At the DFT (PBEsol) level, the band of the bend of OH bonded to Si (mixed with the antisymmetric Si-O stretch of OH bonded to Si; 6 modes per cell) at the reacting site before the step O-H* + HfCl4 → O-HfCl3* + HCl on α-quartz SiO2(0001) (9.7 geminal silanols nm⁻²) (1.4 nm² cell) (remark: not checked against measurements; rough, from few k-points) shows an IR intensity per cell summed over both in-plane directions of 450 km/mol.